Calculated properties

Formula	Space group	Method	Result
2H-CuYO2	-	r2SCAN, averaged at 300 K, over all directions	mean hole mass 3.54 mₑ
TiNF	Pmmn, orthorhombic	r2SCAN, averaged at 300 K, over all directions	mean hole mass 0.37 mₑ
MgHfN2	I41/amd	a calculation of effective masses (r2SCAN on HSE06's structure, without spin-orbit coupling)	mean hole mass 0.63 mₑ; hole mass in the lightest direction 0.59 mₑ; hole mass in the heaviest direction 0.73 mₑ; density-of-states mass of the holes 1.36 mₑ; holes' distance to the next band at their edge 0.00 eV; holes' least distance to the next band, among the states near their edge 0.00 eV
Zn15PbGe16O48	R3, rhombohedral	r2SCAN, without spin-orbit coupling, averaged at 300 K, over all directions	mean hole mass 6.27 mₑ
Zn2CdTe3	Cc, monoclinic	r2SCAN+rVV10, without spin-orbit coupling, averaged at 300 K, over all directions	mean hole mass 0.54 mₑ
Mg5SeS4	I4/mmm, tetragonal	r2SCAN, averaged at 300 K, over all directions	mean hole mass 1.04 mₑ
Ga3InO6	Cm, monoclinic	r2SCAN, averaged at 300 K, over all directions	mean hole mass 1.85 mₑ
Mg8Ge8As12P3N	C2, monoclinic	r2SCAN, without spin-orbit coupling, averaged at 300 K, over all directions	mean hole mass 0.67 mₑ
cubic AlKO2	-	r2SCAN+rVV10, averaged at 300 K	mean hole mass 2.02 mₑ
Sc2Sr3O6	I4/mmm, tetragonal	r2SCAN+rVV10, averaged at 300 K	mean hole mass 1.33 mₑ
W2AgSbO8	C2/m, monoclinic	r2SCAN+rVV10, averaged at 300 K	mean hole mass 1.86 mₑ
smirnite (Bi2O5Te)	-	r2SCAN, averaged at 300 K, over all directions	mean hole mass 2.08 mₑ